Calculated properties

| Formula | Case | Theory | Remark | Reaction barrier measured from the adsorbed reactant [eV] |
|---|---|---|---|---|
| reaction Ru(cod)(CO)2* → Ru(cod)(CO)* + CO* on Ru(0001) | cod: 1,5-cyclooctadiene | optB88-vdW//rev-vdW-DF2 | the same calculation in rev-vdW-DF2 missed its lab check | 0.34 |